When L12 Co3Ti (space group Pm-3m, cubic) is calculated with r²SCAN (remark: doubtful), the magnetic moment is 0.70 μB/atom.
When Ti3WO8 (space group C2/m, monoclinic) is calculated with PBE, the magnetic moment is 0.10 μB/atom.